Simulation summary

* BiMgSe2I (space group C2/m): r2SCAN+rVV10 density 6.15 g/cc, energy above the convex hull of competing phases -9 meV atom⁻¹, E_coh 3.14 eV/atom
* orthorhombic BaCs4I6 (space group #71): r2SCAN+rVV10 magnetic moment 0.00 μB per atom
* hexagonal cadmium carbodiimide (space group #194), temperature: 300: Boltzmann equation in PET-MAD (on a structure that the potential relaxed and DFT didn't) mean lattice thermal conductivity κL at 300 K (BTE, machine learning potential) 5.40 W/mK, largest principal value of the lattice thermal conductivity tensor at 300 K (machine learning interatomic potential, phonon BTE) 6.00 W/mK, κL along the lowest-κ direction at 300 K (MLIP, BTE) 5.10 W/mK, highest-to-lowest directional ratio of lattice thermal conductivity κl at 300 K obtained by solving the BTE with a machine learning potential (MLP) 1.17, mean lattice contribution to the thermal conductivity at 300 K with all elements monoisotopic (Boltzmann equation, machine-learnt potential) 5.50 W/mK, mean relative phonon linewidth at 300 K (BTE, machine-learning potential) 4.2 %
* rhombohedral MnMgCl6 (space group #146): r2SCAN+rVV10 electron density-of-states effective mass 8.18 m_e, minimum directional electron effective mass 4.33 m_e, m*e along the heaviest axis 6.22 m_e, interband spacing to the next-higher band at the electron band edge 0.20 eV, hole DOS mass 9.05 m_e, minimum eigenvalue of the hole effective-mass tensor 2.68 m_e
* monoclinic sodium aluminium diphosphate (space group #14): DFT-HSE06 calculated Eg 7.16 eV
* cubic manganous fluoride (space group #225): harmonic phonons (r2SCAN+U, with PBE+U's Born charges) largest imaginary phonon frequency (r2SCAN+U, reported as negative, 0 if none) -65 cm⁻¹, maximum phonon frequency (r2SCAN+U) 435 cm⁻¹
* tetragonal ordered Na0.5Li0.5BF4 (space group #119): DFT-r2SCAN volume per atom 10.5 Å3/atom
* orthorhombic CdHgAsBr (space group #24): DFT-r2SCAN volume per atom 32.9 Å3/atom
* Ag3AsI6 (space group R3): DFT-HSE06 calculated Eg 2.35 eV
* Sc3InO (space group Pm-3m): DFT-PBEsol volume per atom 16.9 Å3/atom
* rhombohedral cesium trifluorostannate (space group #161): DFT-HSE06 calculated Eg 4.62 eV
* rhombohedral Na2N4OC (space group #160): DFT-HSE06 calculated direct band gap 5.11 eV
* orthorhombic AgPt3Zr2Sb3 (space group #44): DFT-HSE06 calculated direct band gap 0.91 eV
* tetragonal WNb2O7 (space group #119): DFT-r2SCAN (remark: the magnetic order is undecided) maximum magnetic moment on an individual atom 0.54 μB, Js 0.11 T, absolute DOS spin polarization at EF 27 %, E(lowest non-FM order) − E(FM) 1.5 meV per magnetic atom
* Au2GaAl3 (space group P-4m2): DFT-r2SCAN flat-surface solar absorptance 30 %, negative of the ratio of the real to the imaginary part of the permittivity at 300 nm 0.61, reflectance R at λ = 300 nm 58 %, T_vis (daylight, 10 nm thick film) 56 %, variation of reflectance R with polarisation at 300 nm 1 points, intermediate-to-maximum principal plasma frequency ratio 1
* tetragonal ordered Mg0.5Zn0.5Te (space group #115): r2SCAN+rVV10 density 4.66 g/cc, energy above the convex hull of competing phases 21 meV atom⁻¹, E_coh 2.89 eV/atom
* NaThMnH6 (space group F-43m): DFT-r2SCAN magnetic moment 0.00 μB per atom
* trigonal SnSr2Se3 (space group #164): r2SCAN+rVV10 magnetic moment 0.00 μB per atom
* triclinic W5Cu6S10I6 (space group #1): DFT-HSE06 calculated Eg 1.56 eV
* tetragonal AgBrF4 (space group #140): DFT-r2SCAN ε∞ (r2SCAN) 3.41
* hexagonal BaLiAs (space group #187): r2SCAN+rVV10 calculated Kane parameter Ep for the transition across the lowest direct bandgap 3.40 eV
* monoclinic RhRuSb2 (space group #14), no spin: DFT-r2SCAN volume per atom 18.5 Å3/atom
* KNa3S4 (space group P-6m2): DFT-r2SCAN formation energy from the elements -0.97 eV/atom
* PbZr(AsO4)2 (space group I-4), temperature: 300: DFT-r2SCAN lattice contribution to the thermal conductivity at 300 K, maximized over direction (Boltzmann equation, r2SCAN functional) 2.68 W/mK, 300 K lattice thermal conductivity (LTC) in the lowest-κ direction from r2SCAN Boltzmann transport calculations 1.33 W/mK, r2SCAN Boltzmann-transport lattice thermal conductivity anisotropy (highest/lowest direction) at 300 K 2.01, average LTC at 300 K excluding isotope scattering, from r2SCAN Boltzmann transport calculations 2.23 W/mK, mode-averaged phonon linewidth normalized by frequency at 300 K with the r2SCAN meta-GGA 2.8 %, Λ at κ_cum/κL = 0.5 (r2SCAN phonon BTE, 300 K) 5.2 nm
* rhombohedral PbSb2S4 (space group #166): r2SCAN, averaged at 300 K average hole effective mass 0.58 m_e
* orthorhombic AlAuCa (space group #62): r2SCAN+rVV10 density 6.96 g/cc, energy above the convex hull of competing phases -58 meV atom⁻¹, E_coh 3.99 eV/atom, electronic DOS g(EF) 0.32 per eV per atom
* BP (space group R3m): DFT-r2SCAN magnetic moment 0.00 μB per atom
* trigonal Au3PtAcRa (space group #156): DFT-r2SCAN magnetic moment 0.00 μB per atom
* orthorhombic In2NiY (space group #63): DFT-r2SCAN formation energy from the elements -0.54 eV/atom
* Ca3TlN (space group P63/mmc): r2SCAN+rVV10 magnetic moment 0.00 μB per atom
* orthorhombic silicon(IV) selenide: G0W0 with spin-orbit coupling calculated Eg 3.50 eV; vs expt.: SiSe2 (phase not stated): band gap = 2.4 eV
* tetragonal YLaSe4 (space group #99): DFT-r2SCAN difference between the maximum and minimum plasma frequencies (r2SCAN) 6.14 eV